{"formula": "Ca-Au-Al compound CaAuAl", "sg": "Pnma", "case": "neutral Al_Ca, 24-atom cell", "xc": "optB88-vdW", "DOS within ~0.4 eV of E_F [states/eV per atom]": 0.440}
{"formula": "strontium aluminum silicide (Sr2Al7Si)", "sg": "P-4m2", "case": "neutral V_Al (site 4 of 5), 40-atom cell", "xc": "HSE12s", "DOS within ~0.4 eV of E_F [states/eV per atom]": 0.267}
{"formula": "Y4HfN5", "sg": "I4/m", "xc": "r2SCAN", "DOS within ~0.4 eV of E_F [states/eV per atom]": 0.137}
{"formula": "Pt3Ge2Si2", "sg": "P-1", "case": "Sb substituting for Ge, 1 in 10", "xc": "r2SCAN+SOC", "DOS within ~0.4 eV of E_F [states/eV per atom]": 0.282}